Computed values

AlZn₂CuSi₂O₈ (R3, No. 146) was studied in hybrid DFT (HSE06), where its net spin moment equals 0.00 μ_B/atom.
ordered Mg₀.₅Hg₀.₅Te₀.₂₅Se₀.₇₅ (C2, No. 5) was studied in r2SCAN+rVV10, where its heat of formation equals -0.76 eV atom⁻¹.